DFT-PBE gives Fe replacing Al (FeAl) (site 1 of 3) in RuPtCu2Al4 (Cmm2) (6.25% Fe) a density of states within about 0.4 eV of the Fermi energy of 0.196 states/eV per atom, a spin polarization P close to the Fermi level of -30.96 %, a total spin moment per cell of 3.788 μB and a largest atomic spin magnetic moment of 2.819 μB.
DFT-PBE predicts that Cd substituting for Ag (site 4 of 4) in Ag6AlSn (Pmm2) (1 in 24) has a density of states within about 0.4 eV of the Fermi energy of 0.286 states/eV per atom.
AM05 predicts that Ag substituting for Ru in LaRu2P2 (I4/mmm) (25% Ag) has a density of states within about 0.4 eV of the Fermi energy of 0.673 states/eV per atom.
DFT-PBE predicts that InB2P2As (I-4m2) has a density of states within about 0.4 eV of the Fermi energy of 0.050 states/eV per atom.
DFT-PBE predicts that HfZrMo4 (F-43m) has a density of states within about 0.4 eV of the Fermi energy of 0.617 states/eV per atom.
DFT-PBE predicts that a neutral Re vacancy in Re2MoO9 (Cmmm) (24-atom cell) (remark: doubtful) has a density of states within about 0.4 eV of the Fermi energy of 0.325 states/eV per atom.
DFT-PBE predicts that Ti replacing W (TiW) in ε-ditungsten carbide (16.7% Ti) has a density of states within about 0.4 eV of the Fermi energy of 0.444 states/eV per atom.
DFT-PBE predicts that Bi replacing Ti (BiTi) in a sheet of titanium diselenide (TiSe2) (25% Bi) (remark: doubtful) has a density of states within about 0.4 eV of the Fermi energy of 0.361 states/eV per atom.
AM05 gives C2Si3 (Cm) a density of states within about 0.4 eV of the Fermi energy of 0.206 states/eV per atom.
DFT (LDA) gives Sn substituting for Nb (14-fold site) in TiNb2Mo4 (Cm) (1 in 8) a density of states within about 0.4 eV of the Fermi energy of 0.789 states/eV per atom.
DFT-r2SCAN gives Ti replacing Mg (TiMg) in LiMgPtSn (F-43m) (1 in 8) a density of states within about 0.4 eV of the Fermi energy of 0.246 states/eV per atom.
DFT-PBE predicts that Ga4As3N (P-43m) (remark: doubtful) has a density of states within about 0.4 eV of the Fermi energy of 0.105 states/eV per atom.